First-principles data

| formula | space group | system | functional | bulk modulus B [GPa] |
|---|---|---|---|---|
| Co1 Ir1 Mn1 Pb1 | F-43m | cell parameters taken from MnIrCoGe | DFT (PBEsol) | 393 |